TASK on r2SCAN geometries gives Mo-doped In$_2$O$_3$ (Ia-3, 9.5×10²⁰ cm⁻³, 3.12% of In sites substituted) (periodic array of neutral dopants, site beside 6 O, at the undoped r2SCAN lattice, site symmetry -3, no spin-orbit coupling) (remark: not checked against measurements; another form is close in energy, and other methods may prefer it; other states lie between the host-like edges) a theoretical gap between occupied and unoccupied bands of the doped supercell at the sampled k-points of 0.117 eV.

r2SCAN predicts that Ag substituting for Hf (Ag$_{Hf}$) in HfZrO$_4$ (space group No. 4) (an ordered alloy) has a Bader charge on Ag for defect charge state q = +1 of 1.46 e, a Bader charge on Ag for defect charge state q = 0 of 1.35 e, a Bader charge on Ag for defect charge state q = -1 of 1.24 e, a Bader charge on Ag for defect charge state q = -2 of 1.05 e and a Bader charge on Ag for defect charge state q = -3 of 0.70 e.

optB88-vdW on rev-vdW-DF2 geometries predicts that an ordered monolayer of the phosphonic acid C12H11O3P (R-PO(OH)2 → RPO3H* + ½ H2, R = biphenyl-4-yl) on bare Ni(111) (3.85 molecules per nm², 2 per cell) (remark: not checked against measurements; uncertain by about 0.2 μB) has an adsorbate-induced shift in the spin moment of the FM slab of 0.2 μB per molecule.

rev-vdW-DF2 gives the reaction ScCp2Cl* → ScCpCl* + (Cp)* on Al/Sc-terminated Al3Sc(111) precovered with 10.3 H per nm² (2.03 nm² cell) (remark: this method missed its lab check on clean surfaces' barriers; DFT didn't follow the whole path) a forward activation barrier from the adsorbed reactant of 1.02 eV.